DFT-r2SCAN run on K substituted at the Ta position in non-crystalline Ta39Al14N47, mean over sites (remark: not checked against measurements; a learned potential made the glass; other atoms move most in some hops; some hops don't start from their lowest state; sites were chosen for an easy hop of the host's atom) finished: Em into a neighbouring V_Ta = 0.52 eV
DFT-r2SCAN run on Mg substituted at the Ta position in non-crystalline Ta39Al14N47, mean over sites (remark: not checked against measurements; a learned potential made the glass; other atoms move most in some hops; sites were chosen for an easy hop of the host's atom) finished: Em into a neighbouring V_Ta = 0.43 eV, activation energy of the vacancy hop relative to that of Ta itself (difference in barriers minus vacancy binding) = -1.02 eV
PBEsol on r2SCAN geometries run on B substituted at the Ta position in non-crystalline Ta39Al14N47, mean over sites (remark: not checked against measurements; a learned potential made the glass; some hops don't start from their lowest state; sites were chosen for an easy hop of the host's atom) finished: Em into a neighbouring V_Ta = 0.80 eV
PBEsol on r2SCAN geometries run on Si substituted at the Ta position in non-crystalline Ta50Si20N30, mean over sites (remark: not checked against measurements; a learned potential made the glass; some hops end in hardly any well; sites were chosen for an easy hop of the host's atom) finished: Em into a neighbouring V_Ta = 0.98 eV
PBEsol on r2SCAN geometries run on Pd substituted at the Ta position in non-crystalline TaC, mean over sites (remark: not checked against measurements; a learned potential made the glass; some hops end in hardly any well; sites were chosen for an easy hop of the host's atom) finished: Em into a neighbouring V_Ta = 0.82 eV